Simulation summary

SrSnTi2O6 [P4/mmm], at 4 GPa by HSE06 hybrid DFT -> computed VBM–CBM gap 2.5 eV
Cd4ZnTe5 [Imm2], -3% biaxial strain in the (001) plane by GGA-PBE -> volume per atom 34 Å³/atom
wurtzite aluminium arsenide, (10-10) biaxial strain, ε∥ = -3%, ε⊥ = 0 by GGA-PBEsol -> computed lowest direct bandgap 1.652 eV; vs experimental value: unstrained AlAs (zinc blende, F-43m): smallest direct gap 3.03 eV (300 K)
BaTiTe2H2 [Pmm2], +2.25% equibiaxial strain in (100) by SevenNet-0 (machine-learned potential) (remark: without LO-TO splitting) -> highest optical phonon frequency at Γ 1771 cm^-1